indium telluride In3Te (R-3m), (11-20)-oriented surface, slab thickness = 6.2 Å / LDA (remark: doubtful) / workfunction: 4.21 eV
CrTi3C2N2 (P4mm), neutral Cr vacancy, 32-atom cell, from the pure elements / PET-OMat-S (machine-learned potential) / energy of formation: 1.67 eV
calcium magnesium oxide Ca6Mg2O (Fm-3m), (111)-oriented surface, slab thickness = 17.5 Å / HSE / workfunction: 3.41 eV
Mo3VTe2Se6 (Pm) / MACE-MPA-0 (machine-learned potential) (remark: doubtful: it includes the strain energy of another functional's geometry) / E_form: -0.54 eV/atom
ordered Ga0.25Al0.75As0.5Sb0.5(11-20) surface (P3m1), slab thickness = 8.3 Å / GGA-PBEsol / electron affinity: 3.86 eV
magnesium copper oxide Mg4CuO5 (I4/mmm) / LDA (remark: doubtful: the run may have ended in a false, metastable or unconverged electronic or spin state) / density of states within about 0.2 eV of the Fermi energy: 0.303 states/eV per atom / largest on-site spin moment: 0.000 μB
barium titanium niobium oxide Ba2TiNbO6 (P4/mmm), neutral niobium self-interstitial (Nb_i), 30-atom host supercell / r²SCAN / density of states within about 0.4 eV of the Fermi energy: 0.274 states/eV per atom
tricopper germanide (Cu3Ge) (I4/mmm), (100)-oriented surface, slab thickness = 11.0 Å / r²SCAN+SOC (remark: doubtful) / density of states within about 0.2 eV of the Fermi energy: 0.278 states/eV per atom
Ta3WRu2 (Imma) / HSE / density of states within about 0.4 eV of the Fermi energy: 0.477 states/eV per atom
gallium vanadium oxide Ga4VO8 (C2/m), tin dopant on a gallium site (Sn_Ga) (4-fold site), 1 of 8 replaced / BLYP / total magnetic moment per cell: 2.945 μB / largest on-site spin moment: 1.395 μB
cesium palladium mercury chloride Cs2PdHgCl6 (I4/mmm), (100)-oriented surface, slab thickness = 14.8 Å / LDA / electron affinity: 4.94 eV
Ta2Co3Au2 intermetallic (R-3m), neutral gold vacancy (V_Au), 28-atom host supercell / r²SCAN+rVV10 (remark: doubtful) / spin polarization around the Fermi energy: -2.08 % / total magnetic moment per cell: 6.933 μB / largest on-site spin moment: 1.653 μB
nickel platinum bismuth oxide NiPtBi2O8 (P2/m) / PBEsol+DMFT / maximum dynamically screened moment of a d shell in the paramagnetic state: 1.754 μB / max. d-shell μ_inst: 1.834 μB
Be6Hg2MgZn3Te12 (Cm) / MACE-MPA-0 (machine-learned potential) / mean atomic volume: 27.7 Å3/atom
strontium magnesium gold germanide Sr2MgAu4Ge3 (P-4m2) / r²SCAN / lattice parameter a: 4.465 Å / cell length c: 10.90 Å
YSiTe3 (P-31m), Cl substituting for Te, 1 in 18 / r²SCAN+D3(BJ) / theoretical max. energy gap near EF: 0.993 eV / theoretical ε(lowest unoccupied) − ε(highest occupied): 0.000 eV
Ag6ZnSn2 intermetallic (Immm), (110)-oriented surface, slab thickness = 8.5 Å / GGA-PBEsol (remark: doubtful) / density of states within about 0.2 eV of the Fermi energy: 0.357 states/eV per atom
Sr2ScSbO6, (010)-oriented film, t ≈ 11 Å, outermost O atoms replaced with Se / HISS+SOC / theoretical minimum direct band gap: 1.855 eV
ordered Ta0.5Nb0.5Rh3Co3Al (Imm2) / SOGGA11 (remark: doubtful: it includes the strain energy of another functional's geometry) / E_form: -0.33 eV/atom
BaSrIn (F-43m), (110) surface, 8.6 Å film / r²SCAN / average nearest-neighbour interatomic distance: 3.479 Å / height difference between the highest and lowest nuclei in the film: 5.864 Å / separation of the closest pair of atoms: 3.423 Å
strontium silver telluride SrAg2Te2 (C2/c) / GGA-PBEsol / mean atomic volume: 30.0 Å3/atom
cesium thallium vanadium fluoride Cs2TlVF6, (110)-oriented film, t ≈ 13 Å, outermost F atoms replaced with Cl / GGA-PBEsol / workfunction: 4.24 eV
ordered GaTe0.125Se0.375S0.5 (P1), phosphorus dopant on a selenium site (P_Se) (site 2 of 3), 1 of 6 replaced / mBEEF (remark: doubtful: it includes the strain energy of another functional's geometry) / energy of substitution: 1.69 eV
Ni3Cu4 intermetallic (C2/m), (100)-oriented surface, slab thickness = 16.1 Å / r²SCAN+rVV10 / total magnetic moment per atom: 0.21 μ_B/atom
lithium lanthanum iron oxide LiLa2FeO6 (R-3) / DD-RSH-CAM (remark: not the ground state) / theoretical max. energy gap near EF: 1.747 eV / theoretical ε(lowest unoccupied) − ε(highest occupied): 1.747 eV / largest on-site spin moment: 3.486 μB
CaZn2GaAl (I-4m2), (100) surface, 4.1 Å film / LDA / workfunction: 3.37 eV
Ti5Ga3 (I4/mcm), (101) surface, 8.9 Å film / HSE / density of states within about 0.2 eV of the Fermi energy: 0.380 states/eV per atom / spin polarization around the Fermi energy: 6.20 % / largest on-site spin moment: 1.332 μB
scandium gallium aluminum nitride Sc2Ga3AlN6 (C2/m), (100)-oriented surface, slab thickness = 4.5 Å / HISS+SOC / theoretical minimum direct band gap: 1.274 eV
yttrium bismuth sulfide Y3Bi2S (P-3m1) / GGA-PBEsol / mean atomic volume: 26.7 Å3/atom
MoNiCu2 intermetallic (P4mm), (110)-oriented surface, slab thickness = 3.7 Å / HSE (remark: doubtful: it includes the strain energy of another functional's geometry) / E_surf: 1.97 J/m^2
ordered Sb2S0.5Te2.5, neutral sulfur antisite on the antimony site (S_Sb) (site 3 of 4) in a sheet, 20-atom host supercell / HSE / theoretical max. energy gap near EF: 0.887 eV / theoretical ε(lowest unoccupied) − ε(highest occupied): 0.000 eV
Tb2Mo3Si4 (P21/c) / GGA-PBEsol / mean atomic volume: 16.3 Å3/atom